Computed values

HSE06 predicts that the Cr_Al defect in 2H-AlN (charge 0, spin 3/2, about Cs symmetry, nucleus: Al with 4 N at 1.89 to 1.90 Å, 3.13 Å from the atom with the most spin) has a quadrupole coupling constant CQ(²⁷Al) of 2.03 MHz, an asymmetry of the EFG tensor of 0.20, a site spin magnetisation (Voronoi-cell integration) of 0.006 electrons, a Ns↑ − Ns↓ in the atom's PAW sphere of 0.001 electrons, a PAW-sphere p spin population of the atom of 0.002 electrons and a d-projected spin magnetization within the atom's PAW sphere of 0.001 electrons. binary-encounter-Bethe (BEB) theory on G0W0 levels//ωB97X-D3(BJ) predicts that gaseous Hf(iPr)Cl3 (name: trichloro(isopropyl)hafnium) (remark: not checked against measurements) has a total electron ionization cross section at 10 eV of 0.0549 Å², a total electron ionization cross section at 12 eV of 0.352 Å², a total electron ionization cross section at 15 eV of 3.09 Å², a total electron ionization cross section at 20 eV of 8.81 Å², a total electron ionization cross section at 30 eV of 16.4 Å² and a total electron ionization cross section at 50 eV of 22.2 Å². LAK on r2SCAN geometries gives an O atom (bonded to 2 Ga and 1 Zn; 2.66 Å from the defect) at an O vacancy holding two H (charge +2; as one H on metal and a hydroxyl; the missing O was bonded to 2 Ga and 1 Zn; nearest metals Ga at 1.7 Å, Ga at 1.9 Å, Zn at 2.3 Å, Zn at 2.7 Å and Ga at 3.4 Å) in amorphous GaZnO_x (Ga/Zn = 1/1) (remark: such values missed their lab check; a learned potential made the glass) a ¹⁷O quadrupole coupling constant (C_Q) of 4.08 MHz. HSE06 gives the Si_Sb defect in stibnite Sb2S3 (at the 4c position, 5 × S at ⟨d⟩ = 2.70 Å, Δμ = 0 for every species exchanged, relative to its elemental phase) (remark: not checked against measurements) a formation energy with the Fermi level at midgap of -0.41 eV, a lowest-formation-energy charge state at midgap of 1 e, a formation energy at the VBM for charge state +1 of -1.32 eV and a formation energy at the VBM for charge state -1 of 1.55 eV. r2SCAN predicts that an ordered alloy with Cd on 1 of 8 In sites in InP (F-43m) (neutral In7CdP8 cell of symmetry F-43m, in shear on (111) along [11-2], other stresses relaxed) has a length of the most stretched Cd–P bond at 17.5% shear strain of 2.564 Å, a length of the most stretched Cd–P bond at 21% shear strain of 2.574 Å, a length of the most stretched Cd–P bond at 24.5% shear strain of 2.585 Å, a length of the most stretched Cd–P bond at 28% shear strain of 2.597 Å, a length of the most stretched Cd–P bond at 31.5% shear strain of 2.610 Å and a length of the most stretched Cd–P bond at 35% shear strain of 2.625 Å. HSE06-D3(BJ)//r2SCAN+rVV10 predicts that the reaction Ta-N-H* + Si2Cl6 → Ta-N-Si(SiCl3)Cl2* + HCl (next cycle's ligand exchange; following N-H* + TaCl5 → N-TaCl4* + HCl and then N-TaCl4* + NH3 → N-TaCl3(NH2)* + HCl and then N-TaCl3(NH2)* + NH3 → N-TaCl2(NH2)2* + HCl and then N-TaCl2(NH2)2* + NH3 → N-TaCl(NH2)3* + HCl and then N-TaCl(NH2)3* + NH3 → N-Ta(NH2)4* + HCl; the grafted Ta is bonded to one NH of the surface; SiCl3 = trichlorosilyl) on β-Si3N4(0001) slab with 6.0 NH2 and 6.0 NH surface sites per nm² (lateral cell size 1.50 nm²) (remark: not checked against measurements) has an initial-state adsorption energy ΔE_ads (negative if energetically favourable) of -1.70 eV. PBE0-D3(BJ) on r2SCAN+rVV10 geometries gives the reaction B-C + CH3OH → B-OCH3 + H-C of one molecule with one B-C bond in amorphous SiBCN with 8 at.% H (Si28B24N54C8H10 model) (at one B–C bond (1.65 Å) chosen for its low-lying transition state, where the attacked B has 2 N and 1 C neighbors and the leaving C has 3 B and 1 Si, at 103°, 113° and 117° to the bond) (remark: the same calculation in r2SCAN+rVV10 missed its lab check on reaction energies; the glass is a bond-switching model; this glass's gap and easiest reactions may be those of defects) an energy change on reaction, starting from the free gas and the gas-free glass (negative when favoured) of -1.14 eV. r2SCAN gives an In atom (bonded to 5 O at 2.03 to 2.31 Å) in amorphous In2O3 (defect-free, quenched sample 6) (remark: such values missed their lab check, which had only other elements; a learned potential made the glass; the sign means little, as η is near 1) an indium-115 quadrupolar coupling C_Q of -162 MHz and an asymmetry ηQ of the quadrupole coupling tensor of 0.99.